Simulation summary

formula, space group, case, functional, result
Al1 Mg2 Zn3, R-3m, -, AM05, density of states within about 0.2 eV of the Fermi level 0.320 states/eV per atom
Al4 C4 Si1, P63mc, +1% axial strain in the [1-100] direction, PET-OMat-S+D3(BJ) (machine-learned potential), "energy relative to the unstrained cell 1.066 meV/atom; uniaxial stress, positive in tension 3.068 GPa"